Computed values

We ran HSE on BaSrO4 (Pmmm) (1 + 1 superlattice) and found that its calculated band gap is 3.69 eV.

In experiments on unstrained GaAs0.5Sb0.5 (alloy, F-43m), the band gap is 0.81 eV. When ordered GaAs<sub>0.5</sub>Sb<sub>0.5</sub> (Cm, monoclinic) (-3% uniaxial strain parallel to [100]) is calculated with DFT-LDA (remark: doubtful: the gap is so narrow that the bands may be crossed or inverted), the calculated smallest direct gap is 0.139 eV.